DFT results

When an Au_Co center in Ag1 Co2 [P-3m1] (doped with 25% gold) is calculated with DFT (LDA), the density of states within about 0.4 eV of the Fermi level is 1.030 states/eV per atom, the spin polarisation near the Fermi level is -67.93 %, the net spin moment of the cell is 5.057 μB and the largest spin moment on one atom is 1.744 μB.
When an I_Te center (site 1 of 4) in Nb1 Se2 Te2 W1 [P3m1] (1-in-12 replacement) is calculated with PBE+D3(BJ) (remark: doubtful: the average over energy may be far from the value at the Fermi level itself, and can even change the other way), the density of states within about 0.4 eV of the Fermi level is 0.473 states/eV per atom.